First-principles data

At the r²SCAN level, tetragonal Ti2PtCu (I4/mmm) shows an average volume per atom of 14.8 Å³ per atom.
According to GGA-PBE, Ni4O3F2 (P-3m1) has a maximum on-site magnetic moment of 1.50 μB, a saturation magnetization of 0.00 T and an E(lowest non-FM order) − E(FM) of -210 meV per magnetic atom.